{"formula": "V3NbC2", "sg": "Imma, No. 74", "xc": "DFT (r2SCAN)", "Nb 4d PDOS at EF (states/eV/Nb atom)": 0.57, "V 3d PDOS at EF (states/eV/V atom)": 1.03, "C 2p PDOS at EF (states/eV/C atom)": 0.064}
{"formula": "Pt9Mn2Ti", "sg": "P4/mmm, No. 123", "xc": "DFT (r2SCAN)", "Ti 3d PDOS at EF (states/eV/Ti atom)": 0.56, "Mn 3d PDOS at EF (states/eV/Mn atom)": 0.24, "Pt 5d PDOS at EF (states/eV/Pt atom)": 0.81}
{"formula": "PtCoSc2C", "sg": "P4/mmm, No. 123", "xc": "DFT (r2SCAN)", "Sc 3d PDOS at EF (states/eV/Sc atom)": 0.36, "Co 3d PDOS at EF (states/eV/Co atom)": 0.63, "Pt 5d PDOS at EF (states/eV/Pt atom)": 0.22, "C 2p PDOS at EF (states/eV/C atom)": 0.23}
{"formula": "Zn8Au3Sr3", "sg": "Immm, No. 71", "xc": "DFT (r2SCAN)", "Sr 4d PDOS at EF (states/eV/Sr atom)": 0.70, "Au 5d PDOS at EF (states/eV/Au atom)": 0.051, "Zn 3d PDOS at EF (states/eV/Zn atom)": 0.006}
{"formula": "CuNiSc2", "sg": "P4/mmm, No. 123", "xc": "DFT (r2SCAN)", "Sc 3d PDOS at EF (states/eV/Sc atom)": 0.72, "Ni 3d PDOS at EF (states/eV/Ni atom)": 0.47, "Cu 3d PDOS at EF (states/eV/Cu atom)": 0.13}
{"formula": "Y2Te", "sg": "C2/m, No. 12", "xc": "r2SCAN+rVV10", "Y 4d PDOS at EF (states/eV/Y atom)": 0.77, "Te 5s PDOS at EF (states/eV/Te atom)": 0.012, "Te 5p PDOS at EF (states/eV/Te atom)": 0.086}
{"formula": "Zn6Cu5Ru", "sg": "Immm, No. 71", "xc": "DFT (r2SCAN)", "Ru 4d PDOS at EF (states/eV/Ru atom)": 0.97, "Cu 3d PDOS at EF (states/eV/Cu atom)": 0.083, "Zn 3d PDOS at EF (states/eV/Zn atom)": 0.012}
{"formula": "La5InAl5", "sg": "P-6m2", "xc": "DFT (r2SCAN)", "La 5d PDOS at EF (states/eV/La atom)": 0.93, "La 4f PDOS at EF (states/eV/La atom)": 0.093, "In 5s PDOS at EF (states/eV/In atom)": 0.035, "In 5p PDOS at EF (states/eV/In atom)": 0.32, "Al 3p PDOS at EF (states/eV/Al atom)": 0.28}
{"formula": "InCu2La2", "sg": "Cmmm, No. 65", "xc": "DFT (r2SCAN)", "La 5d PDOS at EF (states/eV/La atom)": 1.07, "La 4f PDOS at EF (states/eV/La atom)": 0.13, "Cu 3d PDOS at EF (states/eV/Cu atom)": 0.068, "In 5s PDOS at EF (states/eV/In atom)": 0.045, "In 5p PDOS at EF (states/eV/In atom)": 0.68}
{"formula": "Sn3Rh4Y", "sg": "R-3m, No. 166", "xc": "DFT (r2SCAN)", "Y 4d PDOS at EF (states/eV/Y atom)": 0.39, "Rh 4d PDOS at EF (states/eV/Rh atom)": 0.49, "Sn 5s PDOS at EF (states/eV/Sn atom)": 0.046, "Sn 5p PDOS at EF (states/eV/Sn atom)": 0.19}
{"formula": "Ga8RhLa2", "sg": "P4/mmm, No. 123", "xc": "DFT (r2SCAN)", "La 5d PDOS at EF (states/eV/La atom)": 0.41, "La 4f PDOS at EF (states/eV/La atom)": 0.11, "Rh 4d PDOS at EF (states/eV/Rh atom)": 0.30, "Ga 4s PDOS at EF (states/eV/Ga atom)": 0.056, "Ga 4p PDOS at EF (states/eV/Ga atom)": 0.24}
{"formula": "In3PtIr2Y3", "sg": "P-62m, No. 189", "xc": "DFT (r2SCAN)", "Y 4d PDOS at EF (states/eV/Y atom)": 0.65, "Ir 5d PDOS at EF (states/eV/Ir atom)": 0.40, "Pt 5d PDOS at EF (states/eV/Pt atom)": 0.20, "In 5s PDOS at EF (states/eV/In atom)": 0.039, "In 5p PDOS at EF (states/eV/In atom)": 0.52}
{"formula": "Co3Fe4", "sg": "R-3m, No. 166", "xc": "DFT (r2SCAN)", "Fe 3d PDOS at EF (states/eV/Fe atom)": 0.34, "Co 3d PDOS at EF (states/eV/Co atom)": 0.43}
{"formula": "Sr2MgAu3In4", "sg": "P-4m2", "xc": "DFT (r2SCAN)", "Sr 4d PDOS at EF (states/eV/Sr atom)": 0.50, "Au 5d PDOS at EF (states/eV/Au atom)": 0.093, "In 5s PDOS at EF (states/eV/In atom)": 0.050, "In 5p PDOS at EF (states/eV/In atom)": 0.70}
{"formula": "Ga4Au5Pd", "sg": "C2/m, No. 12", "xc": "DFT (r2SCAN)", "Pd 4d PDOS at EF (states/eV/Pd atom)": 0.27, "Au 5d PDOS at EF (states/eV/Au atom)": 0.11, "Ga 4s PDOS at EF (states/eV/Ga atom)": 0.11, "Ga 4p PDOS at EF (states/eV/Ga atom)": 0.42}
{"formula": "Pd5Sr2Ge4", "sg": "Cmce, No. 64", "xc": "DFT (r2SCAN)", "Sr 4d PDOS at EF (states/eV/Sr atom)": 0.34, "Pd 4d PDOS at EF (states/eV/Pd atom)": 0.26, "Ge 4s PDOS at EF (states/eV/Ge atom)": 0.057, "Ge 4p PDOS at EF (states/eV/Ge atom)": 0.42}
{"formula": "Rh2Co3La8", "sg": "C2/m, No. 12", "xc": "DFT (r2SCAN)", "La 5d PDOS at EF (states/eV/La atom)": 0.67, "La 4f PDOS at EF (states/eV/La atom)": 0.070, "Co 3d PDOS at EF (states/eV/Co atom)": 0.26, "Rh 4d PDOS at EF (states/eV/Rh atom)": 0.16}
{"formula": "Ag6Zn2Ga", "sg": "C2/c", "xc": "DFT (r2SCAN)", "Ag 4d PDOS at EF (states/eV/Ag atom)": 0.044, "Zn 3d PDOS at EF (states/eV/Zn atom)": 0.004, "Ga 4s PDOS at EF (states/eV/Ga atom)": 0.16, "Ga 4p PDOS at EF (states/eV/Ga atom)": 0.46}
{"formula": "CaLa2SbN", "sg": "P4/mmm", "xc": "r2SCAN+rVV10", "Ca 3d PDOS at EF (states/eV/Ca atom)": 0.54, "La 5d PDOS at EF (states/eV/La atom)": 0.97, "La 4f PDOS at EF (states/eV/La atom)": 0.13, "Sb 5s PDOS at EF (states/eV/Sb atom)": 0.013, "Sb 5p PDOS at EF (states/eV/Sb atom)": 0.096, "N 2p PDOS at EF (states/eV/N atom)": 0.049}
{"formula": "CuCoLaGe2", "sg": "I-4m2, No. 119", "xc": "DFT (r2SCAN)", "La 5d PDOS at EF (states/eV/La atom)": 0.41, "La 4f PDOS at EF (states/eV/La atom)": 0.080, "Co 3d PDOS at EF (states/eV/Co atom)": 0.42, "Cu 3d PDOS at EF (states/eV/Cu atom)": 0.085, "Ge 4s PDOS at EF (states/eV/Ge atom)": 0.024, "Ge 4p PDOS at EF (states/eV/Ge atom)": 0.23}
{"formula": "TiCo2Cu", "sg": "Fm-3m", "xc": "DFT (r2SCAN)", "Ti 3d PDOS at EF (states/eV/Ti atom)": 0.58, "Co 3d PDOS at EF (states/eV/Co atom)": 0.50, "Cu 3d PDOS at EF (states/eV/Cu atom)": 0.19}
{"formula": "Pt2CaGeSi", "sg": "P4/nmm, No. 129", "xc": "DFT (r2SCAN)", "Ca 3d PDOS at EF (states/eV/Ca atom)": 0.32, "Pt 5d PDOS at EF (states/eV/Pt atom)": 0.40, "Ge 4s PDOS at EF (states/eV/Ge atom)": 0.031, "Ge 4p PDOS at EF (states/eV/Ge atom)": 0.49, "Si 3p PDOS at EF (states/eV/Si atom)": 0.29}
{"formula": "La2Rh4Sb3As", "sg": "P-4m2", "xc": "DFT (r2SCAN)", "As 4p PDOS at EF (states/eV/As atom)": 0.19}
{"formula": "AlTa4Ge", "sg": "P4/mcc, No. 124", "xc": "DFT (r2SCAN)", "Ta 5d PDOS at EF (states/eV/Ta atom)": 0.67, "Al 3p PDOS at EF (states/eV/Al atom)": 0.059, "Ge 4s PDOS at EF (states/eV/Ge atom)": 0.011, "Ge 4p PDOS at EF (states/eV/Ge atom)": 0.051}
{"formula": "Co4Ba2Ge3As", "sg": "Amm2, No. 38", "xc": "DFT (r2SCAN)", "Ba 5d PDOS at EF (states/eV/Ba atom)": 0.19, "Co 3d PDOS at EF (states/eV/Co atom)": 0.31, "Ge 4s PDOS at EF (states/eV/Ge atom)": 0.019, "Ge 4p PDOS at EF (states/eV/Ge atom)": 0.20, "As 4s PDOS at EF (states/eV/As atom)": 0.017, "As 4p PDOS at EF (states/eV/As atom)": 0.19}
{"formula": "Co2TaTe2", "sg": "Pnma", "xc": "r2SCAN+rVV10", "Co 3d PDOS at EF (states/eV/Co atom)": 0.33, "Ta 5d PDOS at EF (states/eV/Ta atom)": 0.28, "Te 5s PDOS at EF (states/eV/Te atom)": 0.008, "Te 5p PDOS at EF (states/eV/Te atom)": 0.22}
{"formula": "Rh3La2Ge", "sg": "R-3m, No. 166", "xc": "DFT (r2SCAN)", "La 5d PDOS at EF (states/eV/La atom)": 0.40, "La 4f PDOS at EF (states/eV/La atom)": 0.073, "Rh 4d PDOS at EF (states/eV/Rh atom)": 0.33, "Ge 4s PDOS at EF (states/eV/Ge atom)": 0.040, "Ge 4p PDOS at EF (states/eV/Ge atom)": 0.35}
{"formula": "YBa3Te4", "sg": "P2/c, No. 13", "xc": "r2SCAN+rVV10", "Ba 5d PDOS at EF (states/eV/Ba atom)": 0.48, "Y 4d PDOS at EF (states/eV/Y atom)": 0.94, "Te 5s PDOS at EF (states/eV/Te atom)": 0.002, "Te 5p PDOS at EF (states/eV/Te atom)": 0.045}
{"formula": "Pt5VMg4", "sg": "P4/mmm, No. 123", "xc": "DFT (r2SCAN)", "V 3d PDOS at EF (states/eV/V atom)": 1.16, "Pt 5d PDOS at EF (states/eV/Pt atom)": 0.18}
{"formula": "Bi2PdZr6", "sg": "P-62m, No. 189", "xc": "DFT (r2SCAN)", "Zr 4d PDOS at EF (states/eV/Zr atom)": 0.84, "Pd 4d PDOS at EF (states/eV/Pd atom)": 0.17, "Bi 6s PDOS at EF (states/eV/Bi atom)": 0.006, "Bi 6p PDOS at EF (states/eV/Bi atom)": 0.058}
{"formula": "Au4MnMg3", "sg": "P4/mmm, No. 123", "xc": "DFT (r2SCAN)", "Mn 3d PDOS at EF (states/eV/Mn atom)": 0.36, "Au 5d PDOS at EF (states/eV/Au atom)": 0.052}
{"formula": "BaPdSnGe2", "sg": "I4mm", "xc": "DFT (r2SCAN)", "Ba 5d PDOS at EF (states/eV/Ba atom)": 0.22, "Pd 4d PDOS at EF (states/eV/Pd atom)": 0.21, "Sn 5s PDOS at EF (states/eV/Sn atom)": 0.034, "Sn 5p PDOS at EF (states/eV/Sn atom)": 0.27, "Ge 4s PDOS at EF (states/eV/Ge atom)": 0.052, "Ge 4p PDOS at EF (states/eV/Ge atom)": 0.40}